Calculated properties

[HSE06] monoclinic arsenic triselenide, Mo_i center, μi = μi(pure element) for every species (remark: a lower state may be missing; a hybrid suits this metal reservoir poorly; not checked against measurements): defect formation energy at the valence band maximum (q = -2) = 4.32 eV
[HSE06] 4H-silicon carbide (P63mc, hexagonal), Au_C center, Wyckoff position 2b, coordinated by 4 Si at an average distance of 1.88 Å, chemical potentials referenced to the elemental phases (Δμi = 0) (remark: not checked against measurements): defect formation energy at the valence band maximum (q = -1) = 10.47 eV
[r²SCAN+rVV10 with HSE06 band edges] zinc-blende indium arsenide (F-43m, cubic), C_As center, optimal growth conditions for doping, C at 0 eV and As at -0.72 eV on a chemical-potential scale where the pure elements are 0 (remark: not checked against measurements): defect formation energy at the valence band maximum (q = -1) = 2.93 eV, defect formation enthalpy with the Fermi energy at midgap = 2.71 eV
[r²SCAN with HSE06 band edges] ScAl7N8 (Cm), interstitial Na, an ordered alloy, in the growth that favours it most, with chemical potentials relative to the elements of 0 eV for Na (remark: a lower state may be missing; not checked against measurements): defect formation energy at the valence band maximum (q = +1) = 0.67 eV, defect formation energy at the valence band maximum (q = -1) = 11.19 eV, defect formation energy at the valence band maximum (q = -2) = 16.58 eV, defect formation enthalpy with the Fermi energy at midgap = 3.35 eV
[r²SCAN with HSE06 band edges] Aurivillius-phase strontium bismuth tantalate (Cmc21, orthorhombic), Zn_Ta center, optimal growth conditions for doping, Zn at -2.18 eV and Ta at -8.93 eV on a chemical-potential scale where the pure elements are 0 (remark: not checked against measurements): defect formation energy at the valence band maximum (q = +3) = 1.91 eV, defect formation energy at the valence band maximum (q = +2) = 1.87 eV, defect formation energy at the valence band maximum (q = +1) = 2.70 eV, defect formation energy at the valence band maximum (q = 0) = 3.60 eV, defect formation energy at the valence band maximum (q = -3) = 7.21 eV, defect formation enthalpy with the Fermi energy at midgap = 1.56 eV
[r²SCAN with HSE06 band edges] α-alumina, Ca_Al center, optimal growth conditions for doping, Ca at -5.62 eV and Al at -6.62 eV on a chemical-potential scale where the pure elements are 0 (remark: not checked against measurements): defect formation energy at the valence band maximum (q = +1) = 4.34 eV, defect formation energy at the valence band maximum (q = -1) = 5.55 eV, defect formation enthalpy with the Fermi energy at midgap = 1.49 eV
[r²SCAN with HSE06 band edges] YAG (YAG) (Ia-3d, cubic), Cu_i center, at the chemical-potential limit giving the lowest formation energy, Δμ(Cu) = 0 eV (elemental reference) (remark: a lower state may be missing; not checked against measurements): defect formation energy at the valence band maximum (q = +2) = -1.25 eV, defect formation energy at the valence band maximum (q = +1) = 0.75 eV, defect formation energy at the valence band maximum (q = -1) = 12.81 eV, defect formation enthalpy with the Fermi energy at midgap = 3.88 eV
[r²SCAN+rVV10 with HSE06 band edges] In4AsP3 (P-43m, cubic), C_i center, ordered alloy, at the chemical-potential limit that minimizes the defect formation energy, μ_C = 0 eV referenced to the element (remark: a lower state may be missing; the defect may not keep this charge in a larger cell; not checked against measurements): defect formation energy at the valence band maximum (q = +3) = 4.04 eV
[r²SCAN+rVV10 with HSE06 band edges] zinc-blende aluminum antimonide, Ru_i center, at the chemical-potential limit giving the lowest formation energy, Δμ(Ru) = -1.3 eV (elemental reference) (remark: a lower state may be missing; not checked against measurements): defect formation energy at the valence band maximum (q = +2) = 2.67 eV, defect formation energy at the valence band maximum (q = +1) = 2.75 eV, defect formation energy at the valence band maximum (q = 0) = 3.16 eV, defect formation energy at the valence band maximum (q = -1) = 4.75 eV, defect formation energy at the valence band maximum (q = -2) = 6.17 eV, defect formation energy at the valence band maximum (q = -3) = 8.47 eV
[r²SCAN+rVV10 with HSE06 band edges] alpha-GeTe (R3m), Mg on Ge's site, in the growth that favours it most, with chemical potentials relative to the elements of -1.98 eV for Mg and 0 eV for Ge (remark: the defect may not keep this charge in a larger cell; not checked against measurements): defect formation energy at the valence band maximum (q = -2) = 2.30 eV
[r²SCAN with HSE06 band edges] zinc-blende GeSi (F-43m), interstitial Ta, in the growth that favours it most, with chemical potentials relative to the elements of -1.38 eV for Ta (remark: a lower state may be missing; not checked against measurements): defect formation energy at the valence band maximum (q = +2) = 4.17 eV, defect formation energy at the valence band maximum (q = +1) = 4.35 eV, defect formation energy at the valence band maximum (q = 0) = 4.85 eV, defect formation energy at the valence band maximum (q = -1) = 5.79 eV, defect formation enthalpy with the Fermi energy at midgap = 4.85 eV
[r²SCAN with HSE06 band edges] bromellite (beryllium oxide), Mo_Be center, optimal growth conditions for doping, Mo at 0 eV and Be at -2.78 eV on a chemical-potential scale where the pure elements are 0 (remark: not converged with the cell's size; an unsure finite-size correction; not checked against measurements): defect formation energy at the valence band maximum (q = -4) = 39.67 eV
[r²SCAN with HSE06 band edges] zircon (ZrSiO4), W_i center, at the chemical-potential limit giving the lowest formation energy, Δμ(W) = 0 eV (elemental reference) (remark: a lower state may be missing; not checked against measurements): defect formation energy at the valence band maximum (q = +2) = -0.36 eV, defect formation energy at the valence band maximum (q = +1) = 3.73 eV, defect formation energy at the valence band maximum (q = 0) = 8.72 eV, defect formation energy at the valence band maximum (q = -1) = 13.96 eV, defect formation energy at the valence band maximum (q = -2) = 19.24 eV, defect formation energy at the valence band maximum (q = -3) = 25.50 eV
[r²SCAN with HSE06 band edges] anatase TiO2 (I41/amd), interstitial Ni, in the growth that favours it most, with chemical potentials relative to the elements of 0 eV for Ni (remark: a lower state may be missing; not checked against measurements): defect formation energy at the valence band maximum (q = +3) = -6.53 eV, defect formation energy at the valence band maximum (q = +2) = -4.81 eV, defect formation energy at the valence band maximum (q = +1) = -1.96 eV, defect formation enthalpy with the Fermi energy at midgap = -1.18 eV
[r²SCAN with HSE06 band edges + a polaron self-interaction correction] calcium fluoride (Fm-3m, cubic), Na_Ca center, optimal growth conditions for doping, Na at -4.82 eV and Ca at -10.54 eV on a chemical-potential scale where the pure elements are 0 (remark: not checked against measurements): defect formation energy at the valence band maximum (q = 0) = 0.60 eV
[r²SCAN with HSE06 band edges + a hydrogenic model with r²SCAN's band mass] alpha-Ga2O3 (R-3c), C on Ga's site, in the growth that favours it most, with chemical potentials relative to the elements of 0 eV for C and -2.11 eV for Ga (remark: not checked against measurements): defect formation energy at the valence band maximum (q = 0) = 3.91 eV